Calculated properties

| Compound | Space group | Method | Atomic volume [Å³ per atom] |
|---|---|---|---|
| LaLi2GeN2 | #11 | r2SCAN+rVV10 | 14.4 |